First-principles data

According to DFT (r2SCAN), neutral V_K (site 1 of 2) in K4RuN6O12 (#148) (46-atom simulation cell, with respect to the elemental phases) has a defect formation energy of 5.1 eV.
At the hybrid DFT (HSE06) level, the (100) surface of Pb2SnSSe2 (#44) (6.3 Å slab) shows a surface energy per unit area of 0.5 J m-2.
At the hybrid DFT (HSE06) level, Mo substituting for Nb (site 1 of 4) in Ta2Nb4As3P3 (Cm) (1 in 12) shows a substitution energy E_sub of 1.1 eV.
At the hybrid DFT (HSE06) level, ScInSi2O7 (#74) shows a calculated band gap E_g of 4.6 eV.
According to DFT (PBEsol), a (311) film of PtAl2 (about 7 Å thick, with Ni for the outermost Al) has a calculated band gap E_g of 0.0 eV.
At the DFT (PBEsol) level, Ti_Mo in NbMoAlC (#186) (1/8 substitution) shows a substitution energy E_sub of -1.5 eV.
According to DFT (LDA), TiVO3 (#161) (remark: not the ground state) has a magnetic moment per atom of 0.3 μ_B/atom.
According to r2SCAN+rVV10, MgMnSn (#129) has a density of states N(E) averaged over approximately E_F ± 0.4 eV of 0.438 states/eV per atom, a spin polarization near the Fermi level of -29.88 % and a maximum local spin moment of 4.037 μ_B.
According to DFT (r2SCAN), a neutral O interstitial in Tl4ZrTe4 (C2/m) (27-atom cell) has a largest displacement magnitude among host-lattice atoms of 1.036 Å.
At the PET-OMAD-S (machine-learned potential) level, CaRhBi (Pnma) shows a lowest optical phonon frequency at Γ (imaginary shown as negative) of 29.05 cm⁻¹.
At the DFT (PBEsol) level, ZnInSn (#216) shows a lowest optical phonon frequency at Γ (imaginary shown as negative) of 98.21 cm⁻¹.
At the vdW-DF2 level, Ni6Au2Sn7Pb5 (Pm) (remark: doubtful: it includes the strain energy of another functional's geometry) shows an enthalpy of formation of 0.1 eV per atom.
At the MACE-MPA-0 (machine-learned potential) level, Zr6O3N (#146) shows a polycrystalline shear modulus in the Voigt-Reuss-Hill approximation of 84.19 GPa, a Young's modulus (Voigt–Reuss–Hill average) of 220.6 GPa, a maximum phonon frequency at Γ (simulation cell) of 484.4 cm⁻¹, an excess enthalpy over a mechanical mixture of R-3c Zr3O2 and R-3c Zr3N2 of 2.775 meV atom⁻¹, a ν_H of 0.310 and a polycrystalline longitudinal elastic wave velocity v_l of 6.696 km/s.
According to r2SCAN+D3(BJ), P substituting for N (next to 1 S and 1 V) in VS2N3Cl2 (P-1) (16.7% P) has a net spin magnetisation per cell of 2 μ_B.
According to DFT (PBEsol), the (10-10) surface of TaWCo4 (#164) (4.0 Å slab) has a vacuum work function of 4.3 eV.
At the BEEF-vdW level, a nanosheet of InSbTe3 (#62) (4-layer) shows a calculated band gap E_g of 0.5 eV.